tetragonal IrNbTi2 [No. 131] by SevenNet-l3i5 (machine-learned potential) => lowest optical-branch frequency at the BZ center (negative for an imaginary mode) 58.23 cm^-1
monoclinic Pt2Si2Zn [No. 12] by r²SCAN => lowest optical-branch frequency at the BZ center (negative for an imaginary mode) 64.89 cm^-1